Computed values

Ba3ZnNp2O9 (space group P-3m1) / r2SCAN / electron density-of-states effective mass 4.7 mₑ / effective density of states for electrons at T = 300 K 2.5e+20 cm^-3 / ΔE to next CB (same spin) 0.07 eV / effective mass (holes) 5.5 mₑ / density of states effective mass of holes 6.5 mₑ / effective density of states in the valence band at 300 K 4.2e+20 cm^-3
Rb3SrMg2Cl9 (space group P-3m1) / r2SCAN+rVV10 / electron density-of-states effective mass 0.39 mₑ / effective density of states for electrons at T = 300 K 6.2e+18 cm^-3 / gap to the next-higher conduction band 0.73 eV / effective mass (holes) 2.3 mₑ / density of states effective mass of holes 8.1 mₑ / effective density of states in the valence band at 300 K 5.8e+20 cm^-3
CdSb2 (space group I4_122) / r2SCAN+rVV10 / electron density-of-states effective mass 0.15 mₑ / effective density of states for electrons at T = 300 K 1.5e+18 cm^-3 / gap to the next-higher conduction band 2.50 eV / effective mass (holes) 0.31 mₑ / density of states effective mass of holes 0.32 mₑ / effective density of states in the valence band at 300 K 4.6e+18 cm^-3
Ca6Sb2AsP (space group P21/c) / r2SCAN+rVV10 / electron density-of-states effective mass 0.89 mₑ / effective density of states for electrons at T = 300 K 2.1e+19 cm^-3 / gap to the next-higher conduction band 0.14 eV / effective mass (holes) 0.78 mₑ / density of states effective mass of holes 0.83 mₑ / effective density of states in the valence band at 300 K 1.9e+19 cm^-3
ordered SrSe0.75S0.25 (space group P4/mmm) / r2SCAN+rVV10 / electron density-of-states effective mass 0.91 mₑ / effective density of states for electrons at T = 300 K 2.2e+19 cm^-3 / gap to the next-higher conduction band 0.00 eV / effective mass (holes) 0.83 mₑ / density of states effective mass of holes 1.5 mₑ / effective density of states in the valence band at 300 K 4.7e+19 cm^-3
KCa2NpBr8 (space group P2/m) / r2SCAN+rVV10 / electron density-of-states effective mass 18 mₑ / effective density of states for electrons at T = 300 K 1.9e+21 cm^-3 / ΔE to next CB (same spin) 0.10 eV / effective mass (holes) 46 mₑ / density of states effective mass of holes 11 mₑ / effective density of states in the valence band at 300 K 9.6e+20 cm^-3
SrAlOsO5 (space group C2/c) / r2SCAN / electron density-of-states effective mass 4.5 mₑ / effective density of states for electrons at T = 300 K 2.4e+20 cm^-3 / ΔE to next CB (same spin) 0.00 eV / effective mass (holes) 2.2 mₑ / density of states effective mass of holes 7.2 mₑ / effective density of states in the valence band at 300 K 4.8e+20 cm^-3
CsK2V3F12 (space group P-1) / r2SCAN+U / electron density-of-states effective mass 19 mₑ / effective density of states for electrons at T = 300 K 2.1e+21 cm^-3 / ΔE to next CB (same spin) 0.01 eV / energy separation to the opposite-spin conduction band minimum 1.23 eV / effective mass (holes) 43 mₑ / density of states effective mass of holes 14 mₑ